compound, space group, system, theory, result
Br1 Cl4 Li5, I4/mmm, "neutral bromine-on-chlorine antisite defect (Br_Cl) (site 2 of 2), relative to the pure elements, supercell of 50 atoms", PBEsol, E_f 0.49 eV
Cd3 S1 Se2(010), Imm2, 12.7-Å-thick slab, HSE06@PBE, E_vac − E_CBM 4.30 eV